Simulation summary

Crystal & Space group & System & Theory & Remark & Conduction-band effective mass [m_e] \\
\hline
Pb$_{2}$GeBr$_{6}$ & R$\bar{3}$m & - & DFT (LDA) & - & 0.47 \\
NaLu$_{2}$NbO$_{6}$ & P2$_{1}$/c & - & DFT (PBEsol) & - & 1.50 \\
Pb$_{2}$LaTaO$_{6}$ & R$\bar{3}$ & - & mBJ & doubtful & 0.58 \\
CI2Se4 & Pna21 & - & HISS & - & 0.50 \\
Ag$_{2}$HfSSe$_{2}$ & C2/m & - & OFR2 & doubtful & 0.49 \\
CuCNS & P6$_{3}$mc & - & DFT (PBEsol) & - & 0.77 \\
Tl$_{2}$SnH$_{5}$F & I4mm & - & optPBE-vdW & doubtful & 0.52 \\
Pb$_{2}$CdI$_{6}$ & P$\bar{3}$1m & - & TASK & - & 0.74 \\
GaS & R$\bar{3}$m & ε$_{biax}$ = +1% in the (10$\bar{1}$0) plane & rev-vdW-DF2 & - & 0.19 \\
KTlAu$_{2}$I$_{4}$ & I222 & - & DFT (LDA) & doubtful & 0.60 \\
NaAlS2 & R3m & - & DFT (r2SCAN) & - & 0.45 \\
HfZrSeS$_{5}$ & Pm & - & r²SCAN+rVV10 & doubtful & 0.68 \\
Rb$_{2}$CdSnTe$_{4}$ & I$\bar{4}$2m & - & hybrid DFT (HSE06) & - & 0.36 \\
CdGe$_{4}$Se$_{5}$ & I4/mmm & - & hybrid DFT (HSE06) & - & 0.16 \\
Xe & Fm$\bar{3}$m & under 4 GPa & rev-vdW-DF2 & - & 0.45 \\
C18H8S4 & P21/c & - & SCC-DFTB+LJ (tight binding) & - & 5.89 \\
CuGa$_{4}$AlTe$_{8}$ & P$\bar{4}$2m & - & rVV10 & doubtful: the gap is so narrow that the bands may be inverted & 0.07 \\
SrGaSiH & P3m1 & +2.4% biaxial (10$\bar{1}$0) strain at constant perpendicular cell length & MS2 & - & 0.27 \\
BeFeSi & I4mm & - & hybrid DFT (HSE06) & - & 1.44 \\
CuAl$_{3}$In$_{2}$Se$_{8}$ & P$\bar{4}$ & - & HLE16 & - & 0.29 \\
Ga$_{4}$Al$_{3}$Sb$_{4}$As$_{3}$ & Imm2 & - & TASK & doubtful & 0.12 \\
KS$_{3}$ & C2 & - & DFT (PBEsol) & - & 1.40 \\
Bi2WO6 & C2/m & -4.5% uniaxial strain along [010] & DFT (r2SCAN) & doubtful & 1.99 \\
MgZnPI & Pmm2 & - & DFT (r2SCAN) & - & 0.35 \\
GaBN$_{2}$ & Aem2 & under 4 GPa & DFT (LDA) & - & 0.75 \\
C10H4Br4N2 & Cc & at 2 GPa & rVV10 & - & 2.44 \\
AgCd$_{2}$InS$_{4}$ & I$\bar{4}$2m & - & LMBJ & - & 0.24 \\
BaSc2S4O12 & P-1 & - & mBEEF & - & 1.80 \\
HSbSe$_{2}$ & C2/m & - & DFT (LDA) & - & 0.26 \\
MgSc$_{2}$O$_{4}$ & Cmce & - & DFT (PBEsol) & - & 1.11 \\
Sc$_{2}$Hg$_{3}$Sb$_{4}$ & P$\bar{4}$3m & +3.6% strain along the [110] axis, no transverse cell relaxation & vdW-DF2 & doubtful: the gap is so narrow that the bands may be inverted & 0.08 \\
KLiWO$_{4}$ & I$\bar{4}$ & - & DFT (PBEsol) & - & 0.80 \\